| Formula | Symmetry | Method | Remark | Result |
|---|---|---|---|---|
| ordered La4SbTe2Se0.5S0.5 | C2/m | BEEF-vdW | - | formation energy -1.6 eV/atom |
| ordered Zn0.125Cd0.875Se0.125Te0.875 | Pmm2 | BLYP | - | calculated smallest direct gap 0.496 eV |
| In4Ga2Te3Se3 | P3m1 | PET-MAD-S 1.6+D3(BJ) (machine-learned potential) | without LO-TO splitting | highest zone-center phonon frequency 256 cm-1 |
| NaPdTl2F6 | I4/mmm | PBEsol | - | formation energy -1.7 eV/atom |